Calculated properties

DFT-LDA run on Mn7Fe (Fm-3m) finished: electronic DOS in a window of about ±0.4 eV centered on the Fermi energy = 1.435 states/eV per atom, largest atomic spin magnetic moment = 0.000 Bohr magnetons